Computed values

alpha-tantalum hemicarbide (011̄3) | r²SCAN | specific surface energy: 3.27 J/m2